hexagonal Fe6Ge2B (space group P-62m, No. 189) by r²SCAN -> stiffness matrix element C11 286 GPa, stiffness matrix element C12 132 GPa, stiffness matrix element C13 136 GPa, stiffness matrix element C33 256 GPa, stiffness matrix element C44 110 GPa
orthorhombic ordered LaGa1.5Al2.5 (space group Ibam, No. 72) by r²SCAN -> stiffness matrix element C11 108 GPa, stiffness matrix element C12 66.4 GPa, stiffness matrix element C13 64.8 GPa, stiffness matrix element C22 118 GPa, stiffness matrix element C23 37.1 GPa, stiffness matrix element C33 119 GPa
orthorhombic PrBS3 (space group Pna2_1, No. 33) by r²SCAN -> stiffness matrix element C11 67.2 GPa, stiffness matrix element C12 52.9 GPa, stiffness matrix element C13 47.8 GPa, stiffness matrix element C22 90.3 GPa, stiffness matrix element C23 40.2 GPa, stiffness matrix element C33 97.2 GPa
orthorhombic BaAsF (space group Cmcm, No. 63) by r2SCAN+rVV10 -> stiffness matrix element C44 28.9 GPa, stiffness matrix element C55 25.6 GPa, stiffness matrix element C66 36.7 GPa
hexagonal Al12Pt7Ca2 (space group P-6, No. 174) by r²SCAN -> stiffness matrix element C11 177 GPa, stiffness matrix element C12 95.4 GPa, stiffness matrix element C13 102 GPa, stiffness matrix element C33 209 GPa, stiffness matrix element C44 55.3 GPa
monoclinic GaNaSi2O6 (space group C2/c, No. 15) by r²SCAN -> stiffness matrix element C46 11.6 GPa
triclinic C20H18N4 (space group P-1, No. 2) by r2SCAN+rVV10 -> stiffness matrix element C44 13.4 GPa, stiffness matrix element C55 7.0 GPa, stiffness matrix element C66 4.9 GPa, stiffness matrix element C14 3.1 GPa, stiffness matrix element C15 1.1 GPa, stiffness matrix element C16 0.2 GPa
Sr5Ca (space group Cmmm) by r²SCAN -> stiffness matrix element C11 15.4 GPa, stiffness matrix element C12 11.2 GPa, stiffness matrix element C13 10.5 GPa, stiffness matrix element C22 15.3 GPa, stiffness matrix element C23 10.6 GPa, stiffness matrix element C33 16.6 GPa
monoclinic Sc6As3P2Se (space group C2/m, No. 12) by r²SCAN -> stiffness matrix element C11 208 GPa, stiffness matrix element C12 37.9 GPa, stiffness matrix element C13 40.7 GPa, stiffness matrix element C22 180 GPa, stiffness matrix element C23 68.9 GPa, stiffness matrix element C33 175 GPa
monoclinic Al4Ga5Ag (space group C2/m, No. 12) by r²SCAN -> stiffness matrix element C44 22.4 GPa, stiffness matrix element C55 26.3 GPa, stiffness matrix element C66 16.4 GPa, stiffness matrix element C15 7.3 GPa, stiffness matrix element C25 6.4 GPa, stiffness matrix element C35 1.2 GPa
monoclinic NaFeSe2O8 (space group C2/m, No. 12) by r2SCAN+U -> stiffness matrix element C46 -8.0 GPa
monoclinic Cu2Pd3Hf2 (space group C2/m, No. 12) by r²SCAN -> stiffness matrix element C11 273 GPa, stiffness matrix element C12 130 GPa, stiffness matrix element C13 116 GPa, stiffness matrix element C22 223 GPa, stiffness matrix element C23 164 GPa, stiffness matrix element C33 209 GPa
tetragonal Ni12Mn3Si (space group P4/mmm, No. 123) by r²SCAN -> stiffness matrix element C11 277 GPa, stiffness matrix element C12 154 GPa, stiffness matrix element C13 161 GPa, stiffness matrix element C33 271 GPa, stiffness matrix element C44 145 GPa, stiffness matrix element C66 143 GPa
Na2MnF5 (space group P21/c) by r2SCAN+U -> stiffness matrix element C44 15.1 GPa, stiffness matrix element C55 12.3 GPa, stiffness matrix element C66 9.8 GPa, stiffness matrix element C15 -1.2 GPa, stiffness matrix element C25 -5.3 GPa, stiffness matrix element C35 -2.1 GPa
rhombohedral SnLa2CaO6 (space group R3, No. 146) by r²SCAN -> stiffness matrix element C15 9.4 GPa
monoclinic Rh3Sr2As2 (space group C2/m, No. 12) by r²SCAN -> stiffness matrix element C46 -1.8 GPa
tetragonal Sc2Sr2Ge2O (space group I4/mmm, No. 139) by r²SCAN -> stiffness matrix element C11 145 GPa, stiffness matrix element C12 53.8 GPa, stiffness matrix element C13 23.6 GPa, stiffness matrix element C33 89.7 GPa, stiffness matrix element C44 39.9 GPa, stiffness matrix element C66 81.1 GPa
monoclinic C3H5N2NaO4S (space group P2_1/c, No. 14) by r2SCAN+rVV10 -> stiffness matrix element C46 2.7 GPa
Na2Mn2(C2O4)3·2H2O (space group P21/c) by r2SCAN+U+rVV10 -> stiffness matrix element C11 98.4 GPa, stiffness matrix element C12 35.2 GPa, stiffness matrix element C13 17.5 GPa, stiffness matrix element C22 65.5 GPa, stiffness matrix element C23 23.8 GPa, stiffness matrix element C33 29.0 GPa
monoclinic SrFe2Se4O12 (space group P2/m, No. 10) by r2SCAN+U -> stiffness matrix element C44 24.4 GPa, stiffness matrix element C55 39.0 GPa, stiffness matrix element C66 23.0 GPa, stiffness matrix element C15 -13.9 GPa, stiffness matrix element C25 0.1 GPa, stiffness matrix element C35 9.3 GPa
tetragonal W3B2 (space group P4/mbm, No. 127) by r²SCAN -> stiffness matrix element C11 614 GPa, stiffness matrix element C12 200 GPa, stiffness matrix element C13 241 GPa, stiffness matrix element C33 560 GPa, stiffness matrix element C44 228 GPa, stiffness matrix element C66 162 GPa
TiTaSb (space group I4/mmm) by r²SCAN -> stiffness matrix element C11 133 GPa, stiffness matrix element C12 110 GPa, stiffness matrix element C13 88.1 GPa, stiffness matrix element C33 268 GPa, stiffness matrix element C44 41.5 GPa, stiffness matrix element C66 116 GPa
tetragonal BaC2 (space group I4/mmm) by r²SCAN (remark: elastically unstable) -> stiffness matrix element C11 71.6 GPa, stiffness matrix element C12 31.3 GPa, stiffness matrix element C13 14.8 GPa, stiffness matrix element C33 141 GPa, stiffness matrix element C44 -4.1 GPa, stiffness matrix element C66 33.1 GPa
CrMn3N (space group Pmn21) by r²SCAN -> stiffness matrix element C44 79.4 GPa, stiffness matrix element C55 71.3 GPa, stiffness matrix element C66 56.4 GPa
orthorhombic Cr5O12 (space group Pbcn, No. 60) by r2SCAN+U -> stiffness matrix element C11 160 GPa, stiffness matrix element C12 36.7 GPa, stiffness matrix element C13 39.1 GPa, stiffness matrix element C22 112 GPa, stiffness matrix element C23 32.2 GPa, stiffness matrix element C33 134 GPa
orthorhombic InCu3Y4 (space group Pmm2, No. 25) by r²SCAN -> stiffness matrix element C11 81.9 GPa, stiffness matrix element C12 52.0 GPa, stiffness matrix element C13 59.3 GPa, stiffness matrix element C22 106 GPa, stiffness matrix element C23 52.4 GPa, stiffness matrix element C33 97.8 GPa
triclinic VBaF6 (space group P-1, No. 2) by r2SCAN+U -> stiffness matrix element C45 4.8 GPa, stiffness matrix element C46 5.3 GPa, stiffness matrix element C56 2.9 GPa
orthorhombic Cr6YSi6 (space group Amm2, No. 38) by r²SCAN -> stiffness matrix element C44 89.2 GPa, stiffness matrix element C55 122 GPa, stiffness matrix element C66 121 GPa
NiYbO3 perovskite (space group P2_1/c, No. 14) by r2SCAN+U -> stiffness matrix element C44 108 GPa, stiffness matrix element C55 67.1 GPa, stiffness matrix element C66 98.8 GPa, stiffness matrix element C15 0.3 GPa, stiffness matrix element C25 -5.5 GPa, stiffness matrix element C35 5.2 GPa
monoclinic NiCa2C2 (space group C2/c, No. 15) by r²SCAN -> stiffness matrix element C11 129 GPa, stiffness matrix element C12 40.7 GPa, stiffness matrix element C13 82.7 GPa, stiffness matrix element C22 105 GPa, stiffness matrix element C23 22.6 GPa, stiffness matrix element C33 103 GPa
chalcopyrite CuTlS2 (space group I-42d, No. 122) by r²SCAN -> stiffness matrix element C11 82.1 GPa, stiffness matrix element C12 56.2 GPa, stiffness matrix element C13 55.2 GPa, stiffness matrix element C33 81.6 GPa, stiffness matrix element C44 34.5 GPa, stiffness matrix element C66 33.4 GPa
monoclinic Bi2AsS2 (space group C2/m, No. 12) by r2SCAN+rVV10 -> stiffness matrix element C44 39.3 GPa, stiffness matrix element C55 19.3 GPa, stiffness matrix element C66 13.3 GPa, stiffness matrix element C15 -1.8 GPa, stiffness matrix element C25 3.2 GPa, stiffness matrix element C35 0.1 GPa